Computed values

formula; symmetry; method; formation energy [eV/atom]
SrCu4P2; R-3m, No. 166; MS0; -0.37
LaAu3B; Pm-3m; DFT (r2SCAN); -0.29
RbPCl3F; P1, No. 1; AM05; -1.48
ScIr2Ga2; I4/mmm, No. 139; DFT (PBEsol); -0.53
TiSi3Ge4; Pm, No. 6; PET-OMat-S (machine-learned potential); 0.12
CuGaSiSe4; I-4, No. 82; OFR2; -0.48
Ca2Pd3Au; R-3m, No. 166; rMS-RPBEl; -0.70
Ta4Se3S5; P3m1; r2SCAN+D3(BJ); -1.13
V5Ge; Cmmm; DFT-LDA; -0.20
Ta2NbN3; Ima2, No. 46; DFT (r2SCAN); -1.35
CrVO4-type InVO4; -; AM05; -2.15
SbTe2Se3; Pm; DFT (r2SCAN); -0.03
Sr2CaAl3; P4/mmm, No. 123; BLYP; -0.35
ordered KNaSe0.5Te0.5; P4mm, No. 99; PET-OMAD-S (machine-learned potential); -1.03
RbCsMgBrCl3; I4mm, No. 107; DFT (r2SCAN); -2.21
BaInAu2Zn; I-4m2, No. 119; r2SCAN-L; -0.55